Within WC, AlCTi2 MAX phase (uniaxial [0001] strain of +2%) is found to have a density of electronic states g(E) within roughly 0.2 eV on either side of the Fermi level of 0.364 states/eV per atom.
Within WC, B4Mn (space group Immm) is found to have a density of electronic states g(E) within roughly 0.2 eV on either side of the Fermi level of 0.151 states/eV per atom, a spin polarization around the Fermi energy of -15.71 % and a largest atomic spin magnetic moment of 0.564 Bohr magnetons.